Calculations on Li4NiPdCu2H12 [R-3m] with r²SCAN yield a magnetic moment per atom of 0.00 μB per atom.